PET-OMat-S+D3(BJ) (machine-learned potential) run on chalcopyrite-type CuPN₂, ε_[001] = -3.6%, uniaxial finished: V/N = 9 Å3/atom